r²SCAN+rVV10 gives La,V-codoped polar orthorhombic ZrO<sub>2</sub> (Pca2₁) with 9.38% La and 9.38% V on the cation sites (zero stress, one Zr<sub>26</sub>La<sub>3</sub>V<sub>3</sub>O<sub>64</sub> SQS supercell, coherent switching, oxygen moving across the cation planes, Pbcm pathway) (remark: the polar phase is strongly distorted) a mean travel of the anions relative to the cations of 0.893 Å and an effective charge of an anion over its travel of -2.05 e.

rev-vdW-DF2//r²SCAN+rVV10 gives the etch step (*Si)2(*SiCl)Si• + Cl2(g) → (*Si)2(*SiCl)SiCl + Cl(g) (the dangling bond taking Cl from Cl2) on Si(100)-(2×1):Cl with one Cl per dimer atom (A<sub>cell</sub> = 1.18 nm²) (remark: r2SCAN+rVV10 missed its lab check on barriers; a higher saddle may lie on the way; semilocal DFT tends to lower or remove radicals' barriers) an activation barrier (from the adsorbed state) of 0.07 eV.

binary-encounter-Bethe (BEB) theory on G0W0 levels//ωB97X-D3(BJ) predicts that gaseous SiF3(NiPr2) (name: (diisopropylamino)trifluorosilane) (remark: not checked against measurements) has a total electron-impact ionization cross section at 10 eV of 0.0812 Å², a total electron-impact ionization cross section at 12 eV of 0.331 Å², a total electron-impact ionization cross section at 15 eV of 1.74 Å², a total electron-impact ionization cross section at 20 eV of 6.44 Å², a total electron-impact ionization cross section at 30 eV of 14.5 Å² and a total electron-impact ionization cross section at 50 eV of 21.8 Å².

r²SCAN ΔSCF gives Nb on Zr's site next to Si on Zr's site in monoclinic ZrO2 (P21/c) (charge +1, atom: Nb with 7 O at 1.93 to 2.26 Å, part of the defect) (remark: such values missed their lab check, which had only other elements) a core-level Nb 3d binding-energy shift (relative to Nb on Zr's site at charge +1) of -0.35 eV, an initial-state part of the Nb 3d shift (relative to Nb on Zr's site at charge +1) of -0.37 eV and a final-state (screening) part of the Nb 3d shift (relative to Nb on Zr's site at charge +1) of 0.02 eV.

RPBE//rev-vdW-DF2 gives the reaction Ir(acac)(CO)2* → Ir(acac)(CO)* + CO* on Ir(111) precovered with 5.6 CO per nm² (1.61 nm² cell, acac: acetylacetonate) (remark: the reactant is unbound in this method, so this means little) an activation barrier from the adsorbed reactant of 0.62 eV.

DFT (r2SCAN) predicts that O-site F adjacent to La-site Sr in hexagonal La<sub>2</sub>O<sub>3</sub> (charge 0, on the O site with 6 La at 2.73 Å, atom: Sr with 6 O at 2.40 to 2.85 Å and 1 F at 2.80 Å, part of the defect) has a Bader charge of Sr (ground state) of 1.58 e.

DD-PBE0 on HSE06 geometries predicts that Hf-site Ti adjacent to an O interstitial in orthorhombic HfO<sub>2</sub> (Pca2<sub>1</sub>, #29) (spin-1/2 center with charge -1 and roughly C1 symmetry) (remark: this charge is never the stable one; the electron may be partly the host's own) has a net spin on all the Hf atoms of -0.01 electrons, a net spin on all the O atoms of 1.02 electrons and a net spin on all the Ti atoms of -0.01 electrons.

PBEsol on rescaled r²SCAN geometries predicts that Al3Ir (P63/mmc) (remark: not checked against measurements) has a bulk ballistic conductance per area at 300 K (along [10-10]) of 0.264 ×10¹⁵ S/m².